Relaxed structures from a DFT study of these cases:
- a 2-atom Co cluster on α-cristobalite SiO2(101) with 4.9 Si-H per nm²
- a single Co adatom on α-cristobalite SiO2(101) with 4.9 Si-H per nm²
- a 3-atom Co cluster on α-cristobalite SiO2(101) with 4.9 Si-H per nm²
- a 4-atom Co cluster on α-cristobalite SiO2(101) with 4.9 Si-H per nm²
- a 5-atom Co cluster on α-cristobalite SiO2(101) with 4.9 Si-H per nm²
- a 6-atom Co cluster on α-cristobalite SiO2(101) with 4.9 Si-H per nm²

They can include metastable forms and reference structures, such as a clean host or a free molecule. Learned potentials proposed many of the starting structures, and made any amorphous part.

A slab (Co4H16O56Si32, net moment 10 μB), relaxed in r2SCAN+rVV10 with the first 40 atoms held:
108
Lattice="12.8567 0 0 -2.0524 12.6918 0 0 0 26.7" pbc="T T F"
H 7.08 2.814 2
H 3.353 5.987 2
H -0.375 9.16 2
H 8.755 12.333 2
H 1.73 0.184 2.474
H 10.859 3.357 2.474
H 7.132 6.53 2.474
H 3.405 9.703 2.474
O 5.86 1.102 3.332
O 2.133 4.275 3.332
O 11.262 7.448 3.332
O 7.535 10.621 3.332
Si 6.589 2.542 3.355
Si 2.862 5.715 3.355
Si -0.866 8.888 3.355
Si 8.264 12.061 3.355
Si 2.254 0.294 3.843
O 9.267 0.518 3.774
Si 11.383 3.467 3.843
O 5.539 3.691 3.774
Si 7.656 6.64 3.843
O 1.812 6.864 3.774
Si 3.929 9.813 3.843
O 10.941 10.037 3.774
O 0 2.816 3.898
O 9.129 5.989 3.898
O 5.402 9.162 3.898
O 1.675 12.335 3.898
Si 5.232 0.017 4.345
O 2.383 1.84 4.29
Si 1.505 3.19 4.345
O 11.512 5.013 4.29
Si 10.634 6.363 4.345
O 7.785 8.186 4.29
Si 6.907 9.536 4.345
O 4.058 11.359 4.29
O 7.806 2.578 4.414
O 4.078 5.75 4.414
O 0.351 8.923 4.414
O 9.48 12.096 4.414
Si 9.103 1.72 4.845
Si 5.376 4.891 4.843
Si 1.653 8.065 4.849
Si 10.777 11.238 4.848
O 10.408 2.673 4.865
O 6.679 5.848 4.865
O 2.953 9.023 4.863
O -0.775 12.191 4.866
O 5.25 0.637 5.838
O 1.525 3.807 5.84
O 10.665 6.99 5.835
O 6.943 10.206 5.815
O 8.893 1.128 6.33
O 5.171 4.282 6.319
O 1.489 7.471 6.34
O 10.566 10.647 6.337
O 5.59 8.487 7.214
Si 4.664 0.397 7.322
Si 0.957 3.558 7.33
O 9.346 5.281 7.326
Si 10.093 6.71 7.316
Si 6.323 9.926 7.272
O 1.818 11.679 7.339
O 0.204 2.126 7.362
O 3.654 1.594 7.712
O -0.075 4.738 7.72
O 9.029 7.872 7.702
O 5.286 11.08 7.695
Si 9.485 1.284 7.825
Si 5.778 4.465 7.806
Si 2.06 7.663 7.844
Si -1.712 10.801 7.84
O 10.951 0.614 7.914
O 7.238 3.786 7.91
O 3.534 7.014 7.999
O -0.25 10.131 7.953
O 5.951 6.037 8.148
O 2.18 9.226 8.233
O 9.641 2.834 8.257
Si 5.081 7.387 8.294
O -1.57 12.35 8.273
O 5.86 0.412 8.41
Si 12.453 1.013 8.372
O 2.16 3.61 8.409
Si 8.745 4.179 8.356
O 11.285 6.765 8.405
O 7.519 9.933 8.37
Si 1.263 10.554 8.366
O 8.483 0.518 8.83
Si 3.483 2.768 8.825
O 4.772 3.747 8.837
Si -0.245 5.922 8.822
O 1.045 6.899 8.837
Si 8.828 9.07 8.765
O 10.126 10.025 8.839
Si 5.126 12.252 8.817
H 8.787 4.705 9.728
H 5.228 8.023 9.662
H 1.317 11.058 9.745
H 12.484 1.517 9.752
H 8.541 8.497 10.13
H 3.313 2.21 10.169
H -0.421 5.374 10.17
H 4.958 11.68 10.156
Co 6.705 8.21 10.681
Co 6.155 6.347 11.789
Co 5.039 8.753 12.076
Co 4.065 6.817 12.158

A slab (Co4H16O56Si32, net moment 10 μB), relaxed in r2SCAN+rVV10 with the first 40 atoms held:
108
Lattice="12.8567 0 0 -2.0524 12.6918 0 0 0 26.7" pbc="T T F"
H 7.08 2.814 2
H 3.353 5.987 2
H -0.375 9.16 2
H 8.755 12.333 2
H 1.73 0.184 2.474
H 10.859 3.357 2.474
H 7.132 6.53 2.474
H 3.405 9.703 2.474
O 5.86 1.102 3.332
O 2.133 4.275 3.332
O 11.262 7.448 3.332
O 7.535 10.621 3.332
Si 6.589 2.542 3.355
Si 2.862 5.715 3.355
Si -0.866 8.888 3.355
Si 8.264 12.061 3.355
Si 2.254 0.294 3.843
O 9.267 0.518 3.774
Si 11.383 3.467 3.843
O 5.539 3.691 3.774
Si 7.656 6.64 3.843
O 1.812 6.864 3.774
Si 3.929 9.813 3.843
O 10.941 10.037 3.774
O 0 2.816 3.898
O 9.129 5.989 3.898
O 5.402 9.162 3.898
O 1.675 12.335 3.898
Si 5.232 0.017 4.345
O 2.383 1.84 4.29
Si 1.505 3.19 4.345
O 11.512 5.013 4.29
Si 10.634 6.363 4.345
O 7.785 8.186 4.29
Si 6.907 9.536 4.345
O 4.058 11.359 4.29
O 7.806 2.578 4.414
O 4.078 5.75 4.414
O 0.351 8.923 4.414
O 9.48 12.096 4.414
Si 9.103 1.72 4.845
Si 5.375 4.89 4.849
Si 1.651 8.067 4.842
Si 10.778 11.239 4.846
O 10.409 2.672 4.866
O 6.679 5.846 4.863
O 2.954 9.02 4.866
O -0.774 12.192 4.866
O 5.231 0.656 5.83
O 1.574 3.817 5.831
O 10.673 6.97 5.848
O 6.935 10.157 5.838
O 8.896 1.127 6.329
O 5.164 4.296 6.33
O 1.449 7.478 6.33
O 10.572 10.652 6.334
Si 4.68 0.399 7.326
O 0.263 2.09 7.305
Si 1.009 3.521 7.303
O 9.323 5.26 7.303
Si 10.091 6.679 7.325
O 5.619 8.444 7.322
Si 6.371 9.876 7.322
O 1.894 11.646 7.339
O -0.047 4.684 7.693
O 9.071 7.854 7.747
O 5.331 11.034 7.741
Si 9.505 1.276 7.818
O 3.636 1.549 7.765
Si 5.749 4.436 7.831
Si 2.05 7.642 7.819
Si -1.68 10.795 7.826
O 10.983 0.626 7.879
O 7.22 3.763 7.906
O 3.508 6.962 7.929
O -0.211 10.132 7.9
O 5.92 5.995 8.244
Si 12.489 1.005 8.334
O 9.638 2.827 8.257
Si 8.725 4.163 8.34
O 2.193 9.19 8.257
Si 1.294 10.536 8.349
O -1.536 12.343 8.274
O 5.923 0.418 8.36
O 2.191 3.583 8.418
O 11.282 6.664 8.43
Si 5.03 7.339 8.35
O 7.579 9.897 8.397
O 8.533 0.489 8.834
Si -0.22 5.862 8.79
O 1.037 6.877 8.825
Si 8.893 9.052 8.829
O 10.192 10.017 8.838
Si 5.16 12.244 8.813
O 4.76 3.7 8.852
Si 3.517 2.65 8.992
H 12.516 1.555 9.702
H 8.774 4.698 9.71
H 5.08 7.859 9.726
H 1.32 11.042 9.731
H -0.302 5.246 10.141
H 4.339 1.611 10.194
H 8.71 8.518 10.182
H 4.954 11.717 10.166
Co 1.744 3.818 10.519
Co 3.132 2.068 11.071
Co 2.851 5.572 11.316
Co 3.507 3.838 12.461

A slab (Co4H16O56Si32, net moment 6 μB), relaxed in PBEsol with the first 40 atoms held:
108
Lattice="12.8567 0 0 -2.0524 12.6918 0 0 0 26.7" pbc="T T F"
H 7.08 2.814 2
H 3.353 5.987 2
H -0.375 9.16 2
H 8.755 12.333 2
H 1.73 0.184 2.474
H 10.859 3.357 2.474
H 7.132 6.53 2.474
H 3.405 9.703 2.474
O 5.86 1.102 3.332
O 2.133 4.275 3.332
O 11.262 7.448 3.332
O 7.535 10.621 3.332
Si 6.589 2.542 3.355
Si 2.862 5.715 3.355
Si -0.866 8.888 3.355
Si 8.264 12.061 3.355
Si 2.254 0.294 3.843
O 9.267 0.518 3.774
Si 11.383 3.467 3.843
O 5.539 3.691 3.774
Si 7.656 6.64 3.843
O 1.812 6.864 3.774
Si 3.929 9.813 3.843
O 10.941 10.037 3.774
O 0 2.816 3.898
O 9.129 5.989 3.898
O 5.402 9.162 3.898
O 1.675 12.335 3.898
Si 5.232 0.017 4.345
O 2.383 1.84 4.29
Si 1.505 3.19 4.345
O 11.512 5.013 4.29
Si 10.634 6.363 4.345
O 7.785 8.186 4.29
Si 6.907 9.536 4.345
O 4.058 11.359 4.29
O 7.806 2.578 4.414
O 4.078 5.75 4.414
O 0.351 8.923 4.414
O 9.48 12.096 4.414
Si 9.112 1.719 4.864
O 10.414 2.683 4.878
Si 5.375 4.888 4.867
O 6.685 5.844 4.88
Si 1.653 8.068 4.853
O 2.961 9.023 4.883
Si 10.78 11.239 4.858
O -0.767 12.191 4.88
O 5.2 0.653 5.847
O 1.603 3.826 5.818
O 10.672 6.937 5.878
O 6.926 10.151 5.85
O 8.964 1.146 6.373
O 5.142 4.316 6.368
O 1.441 7.498 6.355
O 10.559 10.65 6.351
Si 0.921 3.579 7.246
O 0.207 2.143 7.337
O 9.169 5.342 7.348
Si 6.337 9.919 7.342
Si 4.624 0.458 7.355
Si 10.056 6.697 7.361
O 5.553 8.497 7.37
O 1.815 11.711 7.414
O -0.135 4.796 7.478
O 5.314 11.118 7.72
O 3.586 1.65 7.756
O 9.119 7.955 7.758
Si -1.704 10.861 7.849
Si 9.527 1.355 7.891
Si 5.674 4.473 7.898
Si 2.008 7.683 7.863
O 7.131 3.771 8.032
O 3.461 6.991 8.014
O -0.258 10.132 7.968
O 11.014 0.758 8.087
O -1.49 12.417 8.222
O 9.595 2.924 8.306
O 5.871 6.035 8.31
O 2.156 9.232 8.313
O 5.865 0.486 8.406
O 2.105 3.776 8.376
Si 8.641 4.231 8.418
Si 4.985 7.392 8.421
O 7.531 9.933 8.442
Si 1.239 10.578 8.425
Si 12.567 1.093 8.528
O 11.207 6.592 8.531
Si -0.233 5.824 8.733
Si 5.131 12.312 8.821
O 8.498 0.574 8.876
O 4.652 3.758 8.931
O 0.971 6.901 8.851
Si 8.881 9.128 8.864
O 10.137 10.156 8.9
Si 3.357 2.749 8.971
H 8.712 4.774 9.796
H 5.058 7.916 9.806
H 1.273 11.068 9.824
Co 0.999 3.897 10.078
H -0.249 5.071 10.118
H 12.147 0.72 10.216
H 8.709 8.565 10.221
H 4.929 11.753 10.177
H 3.848 1.662 10.302
Co 0.338 1.775 10.605
Co 2.549 2.243 10.923
Co 0.923 3.269 12.134

A slab (Co4H16O56Si32, net moment 6 μB), relaxed in rev-vdW-DF2 with the first 40 atoms held:
108
Lattice="12.8567 0 0 -2.0524 12.6918 0 0 0 26.7" pbc="T T F"
H 7.08 2.814 2
H 3.353 5.987 2
H -0.375 9.16 2
H 8.755 12.333 2
H 1.73 0.184 2.474
H 10.859 3.357 2.474
H 7.132 6.53 2.474
H 3.405 9.703 2.474
O 5.86 1.102 3.332
O 2.133 4.275 3.332
O 11.262 7.448 3.332
O 7.535 10.621 3.332
Si 6.589 2.542 3.355
Si 2.862 5.715 3.355
Si -0.866 8.888 3.355
Si 8.264 12.061 3.355
Si 2.254 0.294 3.843
O 9.267 0.518 3.774
Si 11.383 3.467 3.843
O 5.539 3.691 3.774
Si 7.656 6.64 3.843
O 1.812 6.864 3.774
Si 3.929 9.813 3.843
O 10.941 10.037 3.774
O 0 2.816 3.898
O 9.129 5.989 3.898
O 5.402 9.162 3.898
O 1.675 12.335 3.898
Si 5.232 0.017 4.345
O 2.383 1.84 4.29
Si 1.505 3.19 4.345
O 11.512 5.013 4.29
Si 10.634 6.363 4.345
O 7.785 8.186 4.29
Si 6.907 9.536 4.345
O 4.058 11.359 4.29
O 7.806 2.578 4.414
O 4.078 5.75 4.414
O 0.351 8.923 4.414
O 9.48 12.096 4.414
Si 9.109 1.716 4.869
O 10.415 2.681 4.889
Si 5.374 4.884 4.874
O 6.687 5.844 4.891
Si 1.652 8.065 4.858
O 2.962 9.022 4.893
Si 10.779 11.236 4.864
O -0.765 12.19 4.89
O 5.213 0.668 5.843
O 1.59 3.832 5.824
O 6.929 10.165 5.849
O 10.669 6.96 5.872
O 8.941 1.125 6.372
O 5.136 4.296 6.37
O 1.436 7.476 6.355
O 10.554 10.628 6.352
Si 4.623 0.456 7.344
Si 0.925 3.576 7.263
O 9.202 5.315 7.333
Si 10.038 6.708 7.349
Si 6.33 9.921 7.338
O 0.209 2.135 7.353
O 5.569 8.481 7.355
O 1.82 11.701 7.388
O -0.139 4.786 7.53
O 3.571 1.642 7.736
O 9.059 7.938 7.746
O 5.285 11.105 7.72
Si -1.692 10.824 7.848
Si 9.534 1.317 7.883
Si 5.693 4.445 7.896
Si 2.027 7.665 7.857
O 11.021 0.697 8.035
O 7.155 3.74 8.01
O 3.478 6.957 7.997
O -0.239 10.095 7.95
O -1.47 12.383 8.226
O 9.629 2.89 8.3
O 5.901 6.014 8.3
O 2.195 9.222 8.288
O 5.858 0.489 8.41
O 2.106 3.764 8.402
Si 8.669 4.199 8.403
Si 5.005 7.37 8.408
O 7.523 9.952 8.447
Si 1.259 10.559 8.404
Si 12.563 1.053 8.518
O 11.198 6.647 8.518
Si -0.255 5.862 8.747
Si 5.119 12.301 8.83
O 8.503 0.546 8.882
O 4.672 3.738 8.942
O 0.984 6.904 8.861
Si 8.86 9.116 8.865
O 10.149 10.11 8.9
Si 3.371 2.729 8.974
H 8.734 4.747 9.776
H 5.071 7.896 9.788
H 1.29 11.05 9.798
H -0.258 5.111 10.093
H 12.083 0.713 10.187
Co 1.048 3.838 10.168
H 8.683 8.546 10.214
H 4.91 11.741 10.179
H 3.907 1.602 10.273
Co 0.319 1.713 10.63
Co 2.594 2.135 10.926
Co 0.998 3.157 12.215

A slab (Co5H16O56Si32, net moment 11 μB), relaxed in r2SCAN+rVV10 with the first 40 atoms held:
109
Lattice="12.8567 0 0 -2.0524 12.6918 0 0 0 26.7" pbc="T T F"
H 7.08 2.814 2
H 3.353 5.987 2
H -0.375 9.16 2
H 8.755 12.333 2
H 1.73 0.184 2.474
H 10.859 3.357 2.474
H 7.132 6.53 2.474
H 3.405 9.703 2.474
O 5.86 1.102 3.332
O 2.133 4.275 3.332
O 11.262 7.448 3.332
O 7.535 10.621 3.332
Si 6.589 2.542 3.355
Si 2.862 5.715 3.355
Si -0.866 8.888 3.355
Si 8.264 12.061 3.355
Si 2.254 0.294 3.843
O 9.267 0.518 3.774
Si 11.383 3.467 3.843
O 5.539 3.691 3.774
Si 7.656 6.64 3.843
O 1.812 6.864 3.774
Si 3.929 9.813 3.843
O 10.941 10.037 3.774
O 0 2.816 3.898
O 9.129 5.989 3.898
O 5.402 9.162 3.898
O 1.675 12.335 3.898
Si 5.232 0.017 4.345
O 2.383 1.84 4.29
Si 1.505 3.19 4.345
O 11.512 5.013 4.29
Si 10.634 6.363 4.345
O 7.785 8.186 4.29
Si 6.907 9.536 4.345
O 4.058 11.359 4.29
O 7.806 2.578 4.414
O 4.078 5.75 4.414
O 0.351 8.923 4.414
O 9.48 12.096 4.414
Si 9.106 1.725 4.838
Si 5.374 4.893 4.84
Si 1.647 8.063 4.847
O 10.408 2.676 4.865
O 6.68 5.844 4.865
O 2.953 9.017 4.864
Si 10.779 11.24 4.852
O -0.768 12.184 4.859
O 1.551 3.853 5.814
O 10.682 6.984 5.836
O 6.936 10.139 5.845
O 5.25 0.605 5.852
O 8.9 1.17 6.341
O 5.165 4.279 6.316
O 1.433 7.454 6.321
O 10.568 10.686 6.351
O 0.406 1.922 7.148
Si 1.009 3.414 7.265
O 9.361 5.246 7.264
Si 10.163 6.66 7.327
Si 6.42 9.842 7.344
Si 4.758 0.282 7.356
O 5.666 8.413 7.361
O 2.065 11.491 7.403
O -0.185 4.421 7.734
O 11.055 0.655 7.812
Si 9.579 1.268 7.798
O 3.671 1.388 7.809
O 7.259 3.725 7.84
Si 5.777 4.394 7.801
O 3.533 6.909 7.846
Si 2.018 7.484 7.826
O 9.126 7.801 7.793
O -0.185 10.166 7.843
Si -1.663 10.814 7.841
O 5.407 11.016 7.794
O 9.728 2.857 8.262
O 2.221 3.511 8.331
Si 8.734 4.181 8.293
O 5.925 5.938 8.257
Si 5.025 7.29 8.338
O 6.004 0.401 8.383
Si 12.556 1.076 8.38
O 11.372 6.591 8.384
O 2.09 9.01 8.37
O 7.649 9.864 8.39
Si 1.315 10.431 8.382
O -1.554 12.332 8.368
O 8.607 0.517 8.839
Si 3.5 2.646 8.822
O 4.822 3.584 8.812
O 1.095 6.545 8.751
Si 8.954 9.019 8.849
O 10.255 9.969 8.848
Si 5.25 12.243 8.842
Si -0.257 5.625 8.913
Co 11.49 3.309 9.441
H 8.751 4.701 9.669
H 5.028 7.781 9.724
H 1.313 10.959 9.755
H 3.283 2.18 10.196
H 8.751 8.509 10.209
H 5.07 11.749 10.211
Co -0.005 1.864 10.603
Co -0.359 4.685 11.039
Co 11.032 2.914 11.701
H 0.924 1.611 12.039
Co 0.387 3.093 12.484
H 0.396 4.734 12.598

A slab (Co5H16O56Si32, net moment 7 μB), relaxed in r2SCAN+rVV10 with the first 40 atoms held:
109
Lattice="12.8567 0 0 -2.0524 12.6918 0 0 0 26.7" pbc="T T F"
H 7.08 2.814 2
H 3.353 5.987 2
H -0.375 9.16 2
H 8.755 12.333 2
H 1.73 0.184 2.474
H 10.859 3.357 2.474
H 7.132 6.53 2.474
H 3.405 9.703 2.474
O 5.86 1.102 3.332
O 2.133 4.275 3.332
O 11.262 7.448 3.332
O 7.535 10.621 3.332
Si 6.589 2.542 3.355
Si 2.862 5.715 3.355
Si -0.866 8.888 3.355
Si 8.264 12.061 3.355
Si 2.254 0.294 3.843
O 9.267 0.518 3.774
Si 11.383 3.467 3.843
O 5.539 3.691 3.774
Si 7.656 6.64 3.843
O 1.812 6.864 3.774
Si 3.929 9.813 3.843
O 10.941 10.037 3.774
O 0 2.816 3.898
O 9.129 5.989 3.898
O 5.402 9.162 3.898
O 1.675 12.335 3.898
Si 5.232 0.017 4.345
O 2.383 1.84 4.29
Si 1.505 3.19 4.345
O 11.512 5.013 4.29
Si 10.634 6.363 4.345
O 7.785 8.186 4.29
Si 6.907 9.536 4.345
O 4.058 11.359 4.29
O 7.806 2.578 4.414
O 4.078 5.75 4.414
O 0.351 8.923 4.414
O 9.48 12.096 4.414
Si 9.104 1.718 4.831
Si 5.378 4.902 4.817
Si 1.653 8.065 4.85
Si 10.783 11.241 4.847
O 10.405 2.675 4.862
O 6.682 5.852 4.864
O 2.951 9.026 4.865
O -0.773 12.197 4.864
O 5.245 0.683 5.795
O 1.647 3.825 5.839
O 6.868 10.217 5.832
O 10.575 6.811 5.903
O 8.931 1.056 6.289
O 5.186 4.305 6.294
O 1.487 7.48 6.344
O 10.645 10.643 6.339
Si 4.901 0.446 7.337
O 0.557 2.065 7.348
Si 1.233 3.526 7.379
Si 6.475 10.03 7.4
O 11.261 0.613 7.526
Si 10.168 6.634 7.467
O 5.721 8.604 7.484
O 2.272 11.658 7.573
Si 9.777 1.22 7.653
O 7.33 3.759 7.749
Si 5.912 4.555 7.699
O 0.018 10.193 7.738
O 3.825 1.554 7.783
O 0.147 4.634 7.83
O 3.664 6.962 7.791
Si 2.18 7.608 7.803
O 9.195 7.87 7.828
Si -1.49 10.779 7.783
O 9.386 5.283 7.872
O 9.867 2.787 8.027
O 5.476 11.146 8.03
O 6.326 0.714 8.101
O 6.118 6.098 8.084
Si 12.668 0.965 8.248
O 11.521 6.745 8.35
Si 5.138 7.373 8.335
O 2.348 9.149 8.263
O 7.829 10.048 8.287
O -1.343 12.315 8.265
Si 1.476 10.504 8.386
O 2.427 3.549 8.478
Si 8.797 3.912 8.547
O 9.01 0.383 8.793
O 4.956 3.836 8.793
Si 9.058 9.137 8.821
O 10.445 9.98 8.839
Si -0.064 5.877 8.85
O 1.253 6.822 8.861
Si 5.427 12.535 8.927
Si 3.751 2.701 8.962
Co 6.413 2.378 9.447
H 12.465 1.448 9.624
H 5.105 7.691 9.77
H 1.347 10.907 9.795
H 9.201 4.247 10.178
H -0.291 5.397 10.218
H 8.785 8.708 10.198
H 4.99 11.925 10.371
H 3.139 2.3 10.518
Co 8.288 3 10.541
Co 4.592 1.741 10.772
Co 6.961 0.748 10.983
Co 6.381 2.835 11.775

A slab (Co5H16O56Si32, net moment 11 μB), relaxed in r2SCAN+rVV10 with the first 40 atoms held:
109
Lattice="12.8567 0 0 -2.0524 12.6918 0 0 0 26.7" pbc="T T F"
H 7.08 2.814 2
H 3.353 5.987 2
H -0.375 9.16 2
H 8.755 12.333 2
H 1.73 0.184 2.474
H 10.859 3.357 2.474
H 7.132 6.53 2.474
H 3.405 9.703 2.474
O 5.86 1.102 3.332
O 2.133 4.275 3.332
O 11.262 7.448 3.332
O 7.535 10.621 3.332
Si 6.589 2.542 3.355
Si 2.862 5.715 3.355
Si -0.866 8.888 3.355
Si 8.264 12.061 3.355
Si 2.254 0.294 3.843
O 9.267 0.518 3.774
Si 11.383 3.467 3.843
O 5.539 3.691 3.774
Si 7.656 6.64 3.843
O 1.812 6.864 3.774
Si 3.929 9.813 3.843
O 10.941 10.037 3.774
O 0 2.816 3.898
O 9.129 5.989 3.898
O 5.402 9.162 3.898
O 1.675 12.335 3.898
Si 5.232 0.017 4.345
O 2.383 1.84 4.29
Si 1.505 3.19 4.345
O 11.512 5.013 4.29
Si 10.634 6.363 4.345
O 7.785 8.186 4.29
Si 6.907 9.536 4.345
O 4.058 11.359 4.29
O 7.806 2.578 4.414
O 4.078 5.75 4.414
O 0.351 8.923 4.414
O 9.48 12.096 4.414
Si 9.106 1.725 4.839
Si 5.375 4.893 4.841
Si 1.647 8.062 4.85
O 10.409 2.676 4.869
O 6.68 5.845 4.867
O 2.953 9.017 4.866
Si 10.779 11.24 4.854
O -0.767 12.184 4.862
O 1.557 3.855 5.814
O 10.681 6.987 5.836
O 6.934 10.138 5.847
O 5.252 0.606 5.853
O 8.893 1.172 6.343
O 5.17 4.276 6.318
O 1.428 7.453 6.324
O 10.563 10.687 6.353
O 0.38 1.934 7.137
O 9.332 5.255 7.246
Si 0.992 3.424 7.259
Si 10.142 6.666 7.32
Si 6.399 9.849 7.342
Si 4.743 0.289 7.353
O 5.627 8.427 7.357
O 2.043 11.499 7.4
O -0.197 4.444 7.71
O 11.037 0.656 7.834
Si 9.563 1.275 7.804
O 3.657 1.404 7.792
Si 5.767 4.403 7.809
Si 1.998 7.487 7.835
O 9.106 7.815 7.775
Si -1.678 10.821 7.847
O 5.395 11.036 7.779
O 7.246 3.73 7.878
O 3.51 6.903 7.872
O -0.202 10.167 7.864
O 9.721 2.866 8.264
O 2.193 3.512 8.342
Si 8.73 4.194 8.296
O 5.915 5.952 8.253
Si 5.006 7.298 8.343
O 5.978 0.407 8.394
Si 12.545 1.087 8.378
O 11.336 6.59 8.396
O 2.081 9.017 8.37
O 7.618 9.862 8.403
Si 1.303 10.438 8.386
O -1.563 12.341 8.371
O 8.584 0.534 8.846
Si 3.482 2.652 8.817
O 4.795 3.604 8.815
O 1.06 6.562 8.762
Si 8.933 9.022 8.845
Si 5.231 12.251 8.841
Si -0.284 5.624 8.904
O 10.228 9.983 8.85
Co 11.467 3.287 9.462
H 8.783 4.724 9.668
H 5.024 7.791 9.729
H 1.314 10.969 9.759
H 3.274 2.172 10.188
H 8.741 8.497 10.201
H 5.057 11.742 10.205
Co 0.056 1.875 10.585
Co -0.373 4.67 11.026
Co 11.068 2.817 11.71
H 1.034 1.668 11.986
Co 0.432 3.113 12.473
H 0.401 4.75 12.589

A slab (Co5H16O56Si32, net moment 7 μB), relaxed in PBEsol with the first 40 atoms held:
109
Lattice="12.8567 0 0 -2.0524 12.6918 0 0 0 26.7" pbc="T T F"
H 7.08 2.814 2
H 3.353 5.987 2
H -0.375 9.16 2
H 8.755 12.333 2
H 1.73 0.184 2.474
H 10.859 3.357 2.474
H 7.132 6.53 2.474
H 3.405 9.703 2.474
O 5.86 1.102 3.332
O 2.133 4.275 3.332
O 11.262 7.448 3.332
O 7.535 10.621 3.332
Si 6.589 2.542 3.355
Si 2.862 5.715 3.355
Si -0.866 8.888 3.355
Si 8.264 12.061 3.355
Si 2.254 0.294 3.843
O 9.267 0.518 3.774
Si 11.383 3.467 3.843
O 5.539 3.691 3.774
Si 7.656 6.64 3.843
O 1.812 6.864 3.774
Si 3.929 9.813 3.843
O 10.941 10.037 3.774
O 0 2.816 3.898
O 9.129 5.989 3.898
O 5.402 9.162 3.898
O 1.675 12.335 3.898
Si 5.232 0.017 4.345
O 2.383 1.84 4.29
Si 1.505 3.19 4.345
O 11.512 5.013 4.29
Si 10.634 6.363 4.345
O 7.785 8.186 4.29
Si 6.907 9.536 4.345
O 4.058 11.359 4.29
O 7.806 2.578 4.414
O 4.078 5.75 4.414
O 0.351 8.923 4.414
O 9.48 12.096 4.414
Si 9.107 1.718 4.845
Si 5.383 4.902 4.825
O 10.411 2.679 4.88
O 6.689 5.855 4.883
Si 1.655 8.064 4.863
O 2.957 9.027 4.882
Si 10.785 11.24 4.861
O -0.766 12.198 4.881
O 5.227 0.69 5.798
O 6.856 10.213 5.846
O 1.658 3.813 5.857
O 10.569 6.792 5.918
O 8.93 1.067 6.315
O 5.187 4.302 6.309
O 1.485 7.484 6.368
O 10.641 10.65 6.364
Si 4.891 0.442 7.346
O 0.56 2.049 7.367
Si 1.242 3.512 7.406
Si 6.462 10.032 7.425
Si 10.163 6.631 7.491
O 5.707 8.601 7.51
O 11.257 0.613 7.564
O 2.269 11.647 7.589
Si 9.77 1.227 7.695
Si 5.907 4.556 7.724
O 3.811 1.549 7.805
O 7.325 3.733 7.79
O 0.149 4.628 7.848
O 3.659 6.945 7.832
Si 2.175 7.609 7.838
O 9.186 7.876 7.834
O 0.011 10.183 7.777
Si -1.499 10.782 7.82
O 9.366 5.292 7.935
O 6.331 0.725 8.086
O 9.866 2.795 8.093
O 6.131 6.099 8.122
O 5.452 11.139 8.077
Si 12.664 0.97 8.3
O 2.353 9.149 8.318
O 7.819 10.057 8.318
O -1.343 12.314 8.33
O 11.519 6.746 8.378
Si 5.134 7.372 8.38
Si 1.47 10.507 8.432
O 2.411 3.531 8.548
Si 8.788 3.918 8.621
O 9.01 0.371 8.836
O 4.945 3.842 8.823
Si -0.067 5.866 8.883
O 1.25 6.823 8.908
Si 9.046 9.132 8.851
O 10.439 9.978 8.885
Si 3.756 2.684 9.004
Si 5.41 12.545 8.966
Co 6.491 2.391 9.38
H 12.466 1.473 9.681
H 5.109 7.69 9.827
H 1.348 10.93 9.847
H 8.768 8.688 10.236
H 9.226 4.231 10.258
H -0.302 5.379 10.261
H 3.171 2.105 10.544
H 5.033 11.956 10.487
Co 8.227 3.06 10.614
Co 4.664 1.644 10.724
Co 6.99 0.817 10.955
Co 6.232 2.852 11.591
